First-principles data

[HSE06] As4 Ga4 Hg1 Se1 (space group #160): theoretical min. direct gap = 0.946 eV
[r2SCAN+rVV10] O1-NiO₂, +3.38% [11-20]/[1-100] shear strain: theoretical min. direct gap = 1.283 eV
[HSE06] Ag2HfSO6 (space group Fm-3m), at 2.5 GPa: theoretical min. direct gap = 4.425 eV, hole conductivity effective mass (directional harmonic mean) = 2.413 m_0
[PBEsol] La1 Lu2 O7 Ta1 (space group #63): theoretical min. direct gap = 3.584 eV
[HISS] BaCdO2 (space group P4/mmm) (remark: doubtful): theoretical min. direct gap = 1.654 eV
[LC-ωPBE] Ag2TeCl6 (space group R-3), +0.5% biaxial strain in the (11-20) plane: theoretical min. direct gap = 8.143 eV
[evGW0@r2SCAN] C₄H₅NO₃ (space group #19), P = 4 GPa: theoretical min. direct gap = 7.474 eV
[WC] Li2SrGeS3Se (space group Cm): theoretical min. direct gap = 1.910 eV
[non-SCC DFTB+LJ (tight binding)] borazine (BNH₂), P = 2 GPa: theoretical min. direct gap = 5.900 eV
[r2SCAN-L] Li2 Mg1 S4 Si1 (space group #121): theoretical min. direct gap = 3.692 eV
[LDA] C₁₄H₈Se₂ (space group #14): theoretical min. direct gap = 2.287 eV
[r2SCANh] B2 O9 S2 (space group #5), +1.5% biaxial (001) strain at constant perpendicular cell length: theoretical min. direct gap = 9.036 eV
[HSE06] Cd1 Cl6 Sn1 (space group #148), with the lattice vectors of CdRhCl₆: theoretical min. direct gap = 3.537 eV, median of the optical transition energies = 9.807 eV
[HSE06] Mg1 Se1 Te3 Zn3 (space group #160): theoretical min. direct gap = 2.380 eV
[vdW-DF-C09] ScY2Ga2N5 (space group Imm2): theoretical min. direct gap = 1.404 eV
[r2SCAN] AgFe2SbTe4 (space group Aem2), -2.4% biaxial strain in the (001) plane (remark: doubtful: it relaxed to a cell whose proportions differ from the given one's by over 8%): theoretical min. direct gap = 0.192 eV
[LDA] TeSO4 (space group C2/c): theoretical min. direct gap = 2.794 eV
[vdW-DF-C09] C10 Hg1 Mn2 O10 (space group #2), +1.5% (010) biaxial strain: theoretical min. direct gap = 3.073 eV
[HSE06] Cu1 Ga2 P1 Se2 (space group #119), with the lattice vectors of CuIn₂PSe₂: theoretical min. direct gap = 0.560 eV
[evGW0@r2SCAN] HfTi2S6 (space group P-31m): theoretical min. direct gap = 1.954 eV
[evGW0@r2SCAN] X2-Sc₂SiO₅: theoretical min. direct gap = 7.631 eV
[PBEsol] Ca1 Cd2 S3 (space group #12): theoretical min. direct gap = 1.708 eV
[rSCAN] layered LiNbO₂, uniaxially strained by +3% along [1-100], zero transverse strain: theoretical min. direct gap = 1.587 eV
[PBEsol] Al5 In1 N6 (space group #10): theoretical min. direct gap = 3.548 eV
[HSE06] K1 Nb1 O3 (space group #38) (remark: doubtful: a reported test of magnetic order or of stability may not show what is said of it): theoretical min. direct gap = 4.550 eV
[mBEEF] Ga2 Ru1 (space group #70), with the lattice vectors of FeGa₂: theoretical min. direct gap = 1.301 eV
[HSE06] PbCd2STe2 (space group Imm2), +0.5% biaxial strain in the (001) plane: theoretical min. direct gap = 1.894 eV, strain energy E_s = 0.122 meV per atom, mean in-plane stress σ_∥ (positive = tensile) = 0.154 GPa
[RS-DDH] Br3 Zn1 (space group #5), with the lattice vectors of CdBr₃: theoretical min. direct gap = 4.631 eV
[HSE06+D3] Al2 Se5 (space group #12), P = 3 GPa: theoretical min. direct gap = 2.361 eV
[HSE06] Pb2STe (space group C2/m): theoretical min. direct gap = 1.073 eV
[PBEsol+D3(BJ)] SbO2IF8 (space group P21/c): theoretical min. direct gap = 2.623 eV
[HSE06] Al1 Mg1 Sc1 Te4 (space group #82), uniaxial [110] strain of -0.5%: theoretical min. direct gap = 2.482 eV, strain energy E_s = 0.099 meV per atom, uniaxial normal stress (compression negative) = -0.179 GPa